Calculated properties

Formula, Space group, System, Method, Remark, Result
MgMo2S4, "Fd-3m, No. 227", -, PET-MAD-S 1.6 (machine-learned potential), -, longitudinal speed of sound in a polycrystal 4.938 km/s; transverse speed of sound in a polycrystal 1.081 km/s; elastic Debye temperature 138.3 K
ordered W0.25Mo0.75S2, "P-6m2, No. 187", +1.12% shear strain between [1-100] and [0001], r²SCAN+D3(BJ), -, computed smallest direct gap 1.602 eV
Al4Co4GeSi, "C2/m, No. 12", -, r²SCAN, -, formation energy -0.39 eV per atom
CaMgSrTe3, "C2/c, No. 15", -, r²SCAN, -, lowest optical phonon at the zone centre (negative if imaginary) -75.66 cm⁻¹
antiperovskite InLa3O, "Pm-3m, No. 221", -, PBEsol, -, volume 25.2 Å³ per atom
GeKP, "R3m, No. 160", -, PET-OMat-S (machine-learned potential), -, formation energy -0.30 eV per atom
BaCu2O2, "I41/amd, No. 141", -, PBEsol, -, lowest optical phonon at the zone centre (negative if imaginary) 46.04 cm⁻¹
C5Si4Ti, "Imm2, No. 44", -, r²SCAN, -, volume 10.9 Å³ per atom
GeI2Sr4Te, "P2/m, No. 10", -1.5% uniaxial strain along [100], PET-OMAD-S (machine-learned potential), without LO-TO splitting, highest zone-center phonon frequency 160 cm⁻¹
GePd6Si2, "P-6, No. 174", -, SevenNet-l3i5 (machine-learned potential), -, volume 14.9 Å³ per atom
ordered ZnTe0.75Se0.25, "Amm2, No. 38", -, BEEF-vdW, -, volume 30.2 Å³ per atom
ZrTiPt, P4/nmm, -, HSE06, -, volume 17.9 Å³ per atom
Cr2MnTa, "F-43m, No. 216", -, HISS, -, volume 12.6 Å³ per atom
AsBaCoO6, "P312, No. 149", on the lattice of BaRhAsO6, SOGGA, without LO-TO splitting, highest zone-center phonon frequency 666 cm⁻¹
ordered Mo0.75W0.25S3, "P4, No. 75", -, r²SCAN+D3(BJ), -, computed band gap 1.13 eV
Br6Li2PRb, "R-3, No. 148", -, optB88-vdW, -, bulk modulus 18 GPa
Cu2I4Mg, "I-42m, No. 121", -, PBEsol, -, mean electron effective mass 0.21 electron masses
O4SiTi, "I-4m2, No. 119", -, mBEEF, doubtful, mean electron effective mass 1.17 electron masses
Y3RuNi2, P4/mmm, -, HSE06, -, volume 19.3 Å³ per atom
RbGaTe2, I4/mcm, -, PBEsol, -, hole mass (harmonic mean over directions) 0.633 m_e; shear modulus (Hill average) 11.25 GPa; Young's modulus (Hill average) 28.27 GPa; elastic constant C11 32.44 GPa; elastic constant C12 12.07 GPa
Al3As2Sb, I-4m2, -, PET-OMAD-S (machine-learned potential), -, lowest optical phonon at the zone centre (negative if imaginary) 69.18 cm⁻¹; mean lattice thermal conductivity at 300 K 31.72 W/(m K); lattice thermal conductivity across the c axis at 300 K 35.91 W/(m K); mean lattice thermal conductivity at 300 K with a single isotope of each element 32.08 W/(m K)
Na3MnH6, R-3, -, vdW-DF-cx, -, volume 10.9 Å³ per atom
Al2SSeTe, "Cc, No. 9", -, vdW-DF3-opt1, -, volume 26.4 Å³ per atom
ScTi, "P-3m1, No. 164", 2 + 2 superlattice, LDA, doubtful, net magnetic moment 0.00 μB per atom
ordered CaS0.5Se0.5, "R3m, No. 160", -, BLYP, -, volume 26.1 Å³ per atom
Cl3Pu, "P63/m, No. 176", "+4.5% biaxial strain in the (0001) plane, other dimensions held", SOGGA, -, net magnetic moment 1.25 μB per atom
AgCl6Cs2Ir, "P-3m1, No. 164", -, r²SCAN, -, volume 29.9 Å³ per atom
ISeY, "Pmmn, No. 59", -1% biaxial strain in the (001) plane, r²SCAN+D3(BJ), -, "energy relative to the unstrained cell 1.793 meV/atom; mean in-plane stress, positive in tension -0.821 GPa"
Al6Cu2LaY, "Amm2, No. 38", -, r²SCAN, -, formation energy -0.50 eV per atom
ordered ScTe0.5Se0.5, "R3m, No. 160", -, PBEsol, without LO-TO splitting, highest zone-center phonon frequency 261 cm⁻¹
TaW5, Cmmm, -2.4% uniaxial strain along [001], PBEsol, -, lowest optical phonon at the zone centre (negative if imaginary) 148.2 cm⁻¹
SnGe4Se4Te, R3m, +0.75% biaxial strain in the (0001) plane, r²SCAN, -, lowest optical phonon at the zone centre (negative if imaginary) 33.19 cm⁻¹